Computed values

With LAK on r2SCAN geometries, we obtain for an O atom (bonded to 3 Zn; 3.14 Å from the defect) at an O vacancy (charge +2; the missing O was bonded to 1 Ga and 3 Zn; nearest metals Zn at 2.0 Å, Zn at 2.5 Å, Zn at 2.8 Å, Zn at 2.8 Å and Ga at 3.0 Å) in amorphous In-Ga-Zn oxide (In:Ga:Zn = 1:3:6) (remark: such values missed their lab check; a learned potential made the glass; includes a lasting rearrangement of the glass) a ¹⁷O NMR quadrupolar coupling parameter C_Q of 4.96 MHz.
With HSE06 on r2SCAN geometries, we obtain for an O atom (bonded to 2 In and 2 Ga; 3.26 Å from the defect) at an O vacancy holding one H (charge -1; as H on metal; the missing O was bonded to 1 In and 3 Zn; nearest metals Zn at 2.0 Å, Zn at 2.2 Å, In at 2.2 Å, Zn at 2.4 Å and Zn at 3.2 Å) in amorphous InGaZnO_x (In/Ga/Zn molar ratio 2/1/3) (remark: such values missed their lab check; a learned potential made the glass; it may ionize in a larger cell; metals trap two of the electrons, and in HSE06 such forms are almost never as stable as charge +1) a ¹⁷O NMR quadrupolar coupling parameter C_Q of 3.18 MHz.
Calculations on an O atom (bonded to 2 In and 1 Ga; 3.27 Å from the defect) at an O vacancy holding one H (charge +1; as H on metal; the missing O was bonded to 2 In and 2 Ga; nearest metals Ga at 1.9 Å, In at 2.3 Å, Ga at 2.5 Å, In at 2.8 Å and Ga at 3.6 Å) in amorphous InGaZnO_x (In/Ga/Zn molar ratio 2/3/1) with LAK on r2SCAN geometries (remark: such values missed their lab check; a learned potential made the glass) yield a ¹⁷O NMR quadrupolar coupling parameter C_Q of 5.22 MHz.
With r2SCAN meta-GGA, we obtain for an O atom (bonded to 3 Zn; to 4 Zn without the defect; 3.21 Å from the defect) at an O vacancy (charge +2; the missing O was bonded to 2 Ga and 1 Zn; nearest metals Zn at 2.3 Å, Ga at 2.9 Å, Ga at 2.9 Å, Zn at 3.0 Å and Zn at 3.2 Å) in amorphous GaZnO_x (Ga/Zn = 1/5) (remark: such values missed their lab check; a learned potential made the glass; includes a lasting rearrangement of the glass) a ¹⁷O NMR quadrupolar coupling parameter C_Q of 4.03 MHz and an electric-field-gradient (EFG) asymmetry η of 0.36.
Calculations on an O atom (bonded to 4 In at 2.08 to 2.29 Å) (the lower in coupling of 2 such) in In2O3 in the amorphous phase (defect-free, quenched sample 6) with r2SCAN with semicore states (remark: such values missed their lab check; a learned potential made the glass) yield a ¹⁷O NMR quadrupolar coupling parameter C_Q of -2.28 MHz.
With LAK on r2SCAN geometries, we obtain for an O atom (bonded to 3 Ga; 3.68 Å from the defect) at interstitial H (charge -1; as a hydroxyl; nearest metals Ga at 2.5 Å, Ga at 2.6 Å, Ga at 2.9 Å, Ga at 3.2 Å and Ga at 3.2 Å) in Ga2O3 in the amorphous phase (remark: such values missed their lab check; a learned potential made the glass; it may ionize in a larger cell; metals trap two of the electrons) a ¹⁷O NMR quadrupolar coupling parameter C_Q of 6.10 MHz.
With LAK on r2SCAN geometries, we obtain for an O atom (bonded to 2 In and 2 Ga; 2.87 Å from the defect) at an O vacancy holding one H (charge -1; as H on metal; the missing O was bonded to 1 In, 1 Ga and 2 Zn; nearest metals Ga at 1.8 Å, Zn at 1.8 Å, In at 2.4 Å, Zn at 2.4 Å and Ga at 2.6 Å) in amorphous InGaZnO_x (In/Ga/Zn molar ratio 3/2/1) (remark: such values missed their lab check; a learned potential made the glass; it may ionize in a larger cell; metals trap two of the electrons, and in HSE06 such forms are almost never as stable as charge +1) a ¹⁷O NMR quadrupolar coupling parameter C_Q of -3.64 MHz.
Calculations on an O atom (bonded to 1 In, 1 Ga and 2 Zn; 2.80 Å from the defect) at an O vacancy holding one H (charge -1; as H on metal; the missing O was bonded to 2 In and 1 Ga; nearest metals In at 2.0 Å, In at 2.1 Å, Ga at 2.1 Å, Zn at 2.7 Å and Zn at 3.2 Å) in amorphous InGaZnO_x (In/Ga/Zn molar ratio 2/1/1) with r2SCAN meta-GGA (remark: such values missed their lab check; a learned potential made the glass; it may ionize in a larger cell; metals trap two of the electrons, and in HSE06 such forms are almost never as stable as charge +1) yield a ¹⁷O NMR quadrupolar coupling parameter C_Q of 1.53 MHz and an electric-field-gradient (EFG) asymmetry η of 0.40.
With HSE06 on r2SCAN geometries, we obtain for an O atom (bonded to 2 In and 2 Zn; 3.52 Å from the defect) at an O vacancy (charge 0; the missing O was bonded to 2 In and 1 Zn; nearest metals In at 1.5 Å, In at 1.9 Å, Zn at 2.1 Å, Zn at 3.6 Å and In at 3.6 Å) in amorphous In-Zn oxide (In:Zn = 2:1) (remark: such values missed their lab check; a learned potential made the glass; includes a lasting rearrangement of the glass) a ¹⁷O NMR quadrupolar coupling parameter C_Q of 3.73 MHz.
Calculations on an O atom (bonded to 1 In and 2 Ga; 3.76 Å from the defect) at interstitial H (charge +1; as a hydroxyl; nearest metals Ga at 2.5 Å, In at 2.7 Å, In at 3.0 Å, Zn at 3.0 Å and Ga at 3.1 Å) in amorphous In-Ga-Zn oxide (In:Ga:Zn = 1:2:1) with r2SCAN meta-GGA (remark: such values missed their lab check; a learned potential made the glass) yield a ¹⁷O NMR quadrupolar coupling parameter C_Q of 5.24 MHz and an electric-field-gradient (EFG) asymmetry η of 0.86.
Calculations on an O atom (bonded to 1 Ga and 2 Zn; 2.42 Å from the defect) at interstitial H (charge +1; as a hydroxyl; nearest metals Zn at 2.4 Å, Zn at 2.5 Å, Zn at 2.6 Å, Zn at 3.2 Å and Zn at 3.2 Å) in amorphous Ga-Zn oxide (Ga:Zn = 1:2) with LAK on r2SCAN geometries (remark: such values missed their lab check; a learned potential made the glass) yield a ¹⁷O NMR quadrupolar coupling parameter C_Q of -5.23 MHz.
Calculations on an O atom (bonded to 3 Ga at 1.83 to 1.98 Å) in amorphous Ga-Zn oxide (Ga:Zn = 2:1) (defect-free, quenched sample 5) with r2SCAN with semicore states (remark: such values missed their lab check; a learned potential made the glass) yield a ¹⁷O NMR quadrupolar coupling parameter C_Q of 4.53 MHz.